Calculated properties

According to LAK on r2SCAN geometries, an O atom (neighbours Ga at 1.82 Å (which has 4 O), Zn at 1.95 Å (4 O), Zn at 1.99 Å (4 O); 2.77 Å from the defect) at an O vacancy (charge +2; the missing O was bonded to 1 In, 2 Ga and 1 Zn; nearest metals Zn at 2.3 Å, In at 2.6 Å, Ga at 2.8 Å, Ga at 2.9 Å and Ga at 3.1 Å) in amorphous In-Ga-Zn-O (In:Ga:Zn = 1:3:6) (remark: such values missed their lab check; a learned potential made the glass; the sign means little, as η is near 1) has a nuclear quadrupole coupling constant C_Q of ¹⁷O of -3.25 MHz and an EFG tensor asymmetry of 0.90. At the LAK on r2SCAN geometries level, an O atom (bonded to 3 In and 1 Zn at 1.91 to 2.24 Å) in amorphous In-Ga-Zn-O (In:Ga:Zn = 3:1:2) (defect-free, quenched sample 4) (remark: such values missed their lab check; a learned potential made the glass) shows a nuclear quadrupole coupling constant C_Q of ¹⁷O of 2.29 MHz. According to HSE06 on r2SCAN geometries, an O atom (bonded to 3 Ga and 1 Zn at 1.92 to 2.16 Å) in amorphous In-Ga-Zn-O (In:Ga:Zn = 1:3:2) (defect-free, quenched sample 5) (remark: such values missed their lab check; a learned potential made the glass) has a nuclear quadrupole coupling constant C_Q of ¹⁷O of 3.01 MHz. At the HSE06 on r2SCAN geometries level, an O atom (bonded to 4 In at 2.14 to 2.47 Å) in amorphous In-Ga-Zn oxide (In:Ga:Zn = 4:1:1) (defect-free, quenched sample 1) (remark: such values missed their lab check; a learned potential made the glass) shows a nuclear quadrupole coupling constant C_Q of ¹⁷O of 2.50 MHz. At the r2SCAN meta-GGA level, an O atom (bonded to 1 In and 3 Zn; 3.60 Å from the defect) at an O vacancy (charge 0; the missing O was bonded to 1 In, 1 Ga and 2 Zn; nearest metals In at 1.9 Å, Zn at 2.0 Å, Zn at 2.2 Å, Ga at 2.3 Å and Zn at 3.6 Å) in reduced-density amorphous InGaZnO4 (ρ = 5.53 g cm⁻³) (remark: such values missed their lab check; a learned potential made the glass) shows a nuclear quadrupole coupling constant C_Q of ¹⁷O of 3.25 MHz and an EFG tensor asymmetry of 0.25. At the LAK on r2SCAN geometries level, an O atom (bonded to 3 In and 1 Zn; 3.49 Å from the defect) at an O vacancy (charge +2; the missing O was bonded to 2 In and 1 Zn; nearest metals Zn at 2.2 Å, In at 2.3 Å, In at 2.7 Å, Zn at 3.2 Å and In at 3.3 Å) in amorphous In-Ga-Zn oxide (In:Ga:Zn = 5:1:3) (remark: such values missed their lab check; a learned potential made the glass) shows a nuclear quadrupole coupling constant C_Q of ¹⁷O of -1.04 MHz. According to r2SCAN meta-GGA, an O atom (bonded to 1 In, 1 Ga and 1 Zn; 3.82 Å from the defect) at interstitial H (charge +1; as a hydroxyl; nearest metals Zn at 2.4 Å, Zn at 2.5 Å, Zn at 2.7 Å, Ga at 3.1 Å and Ga at 3.1 Å) in amorphous In-Ga-Zn-O (In:Ga:Zn = 1:2:1) (remark: such values missed their lab check; a learned potential made the glass) has a nuclear quadrupole coupling constant C_Q of ¹⁷O of 4.67 MHz and an EFG tensor asymmetry of 0.64. At the HSE06 on r2SCAN geometries level, an O atom (bonded to 3 In and 1 Zn; 3.20 Å from the defect) at interstitial H (charge -1; as a hydroxyl; nearest metals In at 2.6 Å, Zn at 2.6 Å, In at 2.7 Å, In at 2.8 Å and Zn at 2.9 Å) in amorphous In-Ga-Zn oxide (In:Ga:Zn = 10:1:1) (remark: such values missed their lab check; a learned potential made the glass; it may ionize in a larger cell; metals trap two of the electrons, and in HSE06 such forms are almost never as stable as charge +1) shows a nuclear quadrupole coupling constant C_Q of ¹⁷O of 3.39 MHz. At the LAK on r2SCAN geometries level, an O atom (bonded to 1 Ga and 3 Zn; 2.51 Å from the defect) at interstitial H (charge +1; as a hydroxyl; nearest metals Zn at 2.3 Å, Zn at 2.4 Å, Zn at 2.5 Å, Zn at 2.7 Å and Zn at 2.7 Å) in amorphous Ga-Zn oxide (Ga:Zn = 1:5) (remark: such values missed their lab check; a learned potential made the glass; includes a lasting rearrangement of the glass) shows a nuclear quadrupole coupling constant C_Q of ¹⁷O of -2.38 MHz. According to HSE06 on r2SCAN geometries, an O atom (bonded to 1 In, 1 Ga and 1 Zn; 3.68 Å from the defect) at interstitial H (charge +1; as a hydroxyl; nearest metals In at 2.6 Å, In at 2.8 Å, In at 2.9 Å, In at 3.0 Å and Ga at 3.1 Å) in amorphous In-Ga-Zn-O (In:Ga:Zn = 2:2:1) (remark: such values missed their lab check; a learned potential made the glass) has a nuclear quadrupole coupling constant C_Q of ¹⁷O of 4.79 MHz. According to LAK on r2SCAN geometries, an O atom (bonded to 3 Ga; 3.80 Å from the defect) at an O vacancy holding one H (charge -1; as H on metal; the missing O was bonded to 2 Ga and 2 Zn; nearest metals Ga at 1.4 Å, Ga at 1.7 Å, Ga at 2.1 Å, Ga at 3.0 Å and Ga at 3.6 Å) in amorphous Ga-Zn-O with Ga:Zn = 5:1 (remark: such values missed their lab check; a learned potential made the glass; metals trap two of the electrons, and in HSE06 such forms are almost never as stable as charge +1) has a nuclear quadrupole coupling constant C_Q of ¹⁷O of 5.56 MHz. According to LAK on r2SCAN geometries, an O atom (bonded to 1 In, 1 Ga and 2 Zn at 1.90 to 2.19 Å) in amorphous In-Ga-Zn oxide (In:Ga:Zn = 2:1:3) (defect-free, quenched sample 2) (remark: such values missed their lab check; a learned potential made the glass) has a nuclear quadrupole coupling constant C_Q of ¹⁷O of -2.93 MHz. According to HSE06 on r2SCAN geometries, an O atom (bonded to 1 Ga and 2 Zn; 3.73 Å from the defect) at interstitial H (charge +1; as a hydroxyl; nearest metals Zn at 2.3 Å, Ga at 2.4 Å, Zn at 2.6 Å, Zn at 2.8 Å and Ga at 3.1 Å) in amorphous Ga-Zn-O with Ga:Zn = 2:1 (remark: such values missed their lab check; a learned potential made the glass) has a nuclear quadrupole coupling constant C_Q of ¹⁷O of 5.28 MHz. According to r2SCAN meta-GGA, an O atom (bonded to 3 In and 1 Zn; to 2 In and 1 Zn without the defect; 3.03 Å from the defect) at interstitial H (charge -1; as a hydroxyl; nearest metals In at 2.6 Å, In at 2.6 Å, Zn at 2.7 Å, In at 2.7 Å and In at 2.9 Å) in amorphous In-Zn-O with In:Zn = 1:1 (remark: such values missed their lab check; a learned potential made the glass; it may ionize in a larger cell; metals trap two of the electrons, and in HSE06 such forms are almost never as stable as charge +1) has a nuclear quadrupole coupling constant C_Q of ¹⁷O of 1.82 MHz and an EFG tensor asymmetry of 0.41. At the LAK on r2SCAN geometries level, an O atom (neighbours Ga at 1.84 Å (which has 3 O), Zn at 1.90 Å (4 O), In at 2.08 Å (5 O); 2.02 Å from the defect) at an O vacancy holding one H (charge +1; as H on metal; the missing O was bonded to 2 In and 2 Ga; nearest metals Ga at 1.8 Å, Ga at 2.1 Å, In at 2.5 Å, In at 2.5 Å and Zn at 3.2 Å) in amorphous In-Ga-Zn-O (In:Ga:Zn = 4:2:3) (remark: such values missed their lab check; a learned potential made the glass) shows a nuclear quadrupole coupling constant C_Q of ¹⁷O of 5.25 MHz and an EFG tensor asymmetry of 0.22. At the HSE06 on r2SCAN geometries level, an O atom (bonded to 1 Ga and 3 Zn; 2.79 Å from the defect) at an O vacancy holding one H (charge -1; as H on metal; the missing O was bonded to 1 In and 3 Zn; nearest metals Ga at 1.5 Å, In at 1.8 Å, Zn at 2.5 Å, Zn at 2.6 Å and Zn at 3.3 Å) in amorphous In-Ga-Zn-O (In:Ga:Zn = 1:1:4) (remark: such values missed their lab check; a learned potential made the glass; metals trap two of the electrons, and in HSE06 such forms are almost never as stable as charge +1) shows a nuclear quadrupole coupling constant C_Q of ¹⁷O of 2.82 MHz. According to r2SCAN meta-GGA, an O atom (bonded to 4 In; 3.09 Å from the defect) at an O vacancy holding one H (charge -1; as H on metal; the missing O was bonded to 3 In and 1 Ga; nearest metals In at 2.0 Å, Ga at 2.1 Å, In at 2.2 Å, In at 2.4 Å and Ga at 3.2 Å) in amorphous In-Ga-O with In:Ga = 1:1 (remark: such values missed their lab check; a learned potential made the glass; it may ionize in a larger cell; metals trap two of the electrons, and in HSE06 such forms are almost never as stable as charge +1) has a nuclear quadrupole coupling constant C_Q of ¹⁷O of 4.42 MHz and an EFG tensor asymmetry of 0.34. According to LAK on r2SCAN geometries, an O atom (bonded to 2 In and 2 Zn at 2.06 to 2.28 Å) in amorphous In-Ga-Zn-O (In:Ga:Zn = 5:1:6) (defect-free, quenched sample 3) (remark: such values missed their lab check; a learned potential made the glass) has a nuclear quadrupole coupling constant C_Q of ¹⁷O of -2.42 MHz. At the HSE06 on r2SCAN geometries level, an O atom (neighbours Ga at 1.86 Å (which has 4 O), Ga at 2.02 Å (6 O), Ga at 2.13 Å (5 O), Ga at 2.20 Å (4 O); 2.82 Å from the defect) at an O vacancy holding two H (charge 0; as two H on metals; the missing O was bonded to 1 In and 2 Ga; nearest metals Ga at 2.1 Å, Ga at 2.4 Å, In at 2.5 Å, Ga at 2.9 Å and Ga at 3.3 Å) in amorphous In-Ga-Zn oxide (In:Ga:Zn = 1:4:1) (remark: such values missed their lab check; a learned potential made the glass; the sign means little, as η is near 1) shows a nuclear quadrupole coupling constant C_Q of ¹⁷O of -3.54 MHz and an EFG tensor asymmetry of 0.98. According to r2SCAN meta-GGA, an O atom (bonded to 1 Ga and 2 Zn at 1.81 to 1.91 Å) in amorphous In-Ga-Zn-O (In:Ga:Zn = 2:1:1) (defect-free, quenched sample 7) (remark: such values missed their lab check; a learned potential made the glass) has a nuclear quadrupole coupling constant C_Q of ¹⁷O of 4.74 MHz and an EFG tensor asymmetry of 0.44. According to r2SCAN with semicore states, an O atom (bonded to 3 In and 1 Zn at 2.06 to 2.25 Å) in amorphous In-Zn oxide (In:Zn = 1:3) (defect-free, quenched sample 4) (remark: such values missed their lab check; a learned potential made the glass) has a nuclear quadrupole coupling constant C_Q of ¹⁷O of 3.41 MHz. According to r2SCAN meta-GGA, an O atom (bonded to 4 In; 3.24 Å from the defect) at an O vacancy holding one H (charge +1; as H on metal; the missing O was bonded to 3 In; nearest metals In at 1.9 Å, In at 2.0 Å, In at 2.9 Å, In at 3.6 Å and In at 3.7 Å) in In2O3 in the amorphous phase (remark: such values missed their lab check; a learned potential made the glass; the sign means little, as η is near 1) has a nuclear quadrupole coupling constant C_Q of ¹⁷O of 1.30 MHz and an EFG tensor asymmetry of 0.94. At the HSE06 on r2SCAN geometries level, an O atom (bonded to 1 Ga and 2 Zn; 2.82 Å from the defect) at an O vacancy holding two H (charge 0; as two H on metals; the missing O was bonded to 2 In and 2 Zn; nearest metals Zn at 2.1 Å, Zn at 2.2 Å, In at 2.2 Å, In at 2.5 Å and Zn at 3.5 Å) in amorphous In-Ga-Zn oxide (In:Ga:Zn = 1:1:2) (remark: such values missed their lab check; a learned potential made the glass) shows a nuclear quadrupole coupling constant C_Q of ¹⁷O of 4.68 MHz. According to HSE06 on r2SCAN geometries, an O atom (bonded to 4 Ga; 3.83 Å from the defect) at an O vacancy (charge 0; the missing O was bonded to 2 In and 2 Ga; nearest metals In at 2.0 Å, In at 2.0 Å, Ga at 2.1 Å, Ga at 2.5 Å and Ga at 3.1 Å) in amorphous In-Ga-O with In:Ga = 1:5 (remark: such values missed their lab check; a learned potential made the glass) has a nuclear quadrupole coupling constant C_Q of ¹⁷O of 2.74 MHz.